Calculated properties

## a-InGaZnO₄ model prepared by cooling at 3 K/ps, O atom (bonded to 2 In and 1 Ga; 3.36 Å from the defect) (the higher in shift of 2 such) at interstitial H (charge +1; as a hydroxyl; nearest metals Zn at 2.4 Å, Zn at 2.4 Å, In at 2.5 Å, Ga at 2.6 Å and Ga at 2.9 Å)
DFT (r2SCAN) results
remark: not checked against measurements; a learned potential made the glass; includes a lasting rearrangement of the glass; without the cell's charged background, about 0.2 eV higher per unit of positive charge; with the core hole its sign may differ
O 1s binding energy shift in the initial-state approximation, relative to the O mean in the pristine film: -0.32 eV
ΔEB(O 1s, initial state) with respect to the same site in the defect-free cell: 0.03 eV